[r2SCAN+D4] BiAu3Se3 in R3c: cell volume per atom = 24.6 A^3/atom
[r²SCAN] Ca2LaRuO6 in Cmc21: cell volume per atom = 15.1 A^3/atom
[optB86b-vdW] HoLuO3 in R32: cell volume per atom = 14.0 A^3/atom
[r2SCAN+rVV10] RbPaSe3 in P63/mmc: cell volume per atom = 34.3 A^3/atom